According to r²SCAN+rVV10 shifted to the HSE06 gap, Rb2KPaSe4 (P2/m) has a calculated E_onset − Eg of 0.39 eV, an energy at which direct absorption first reaches 10 per micrometre of 3.21 eV, a direct absorption coefficient at 589 nm of 0.00 per μm and a η_max of an ideal 0.5 μm thick solar cell (direct transitions only) of 8.6 %.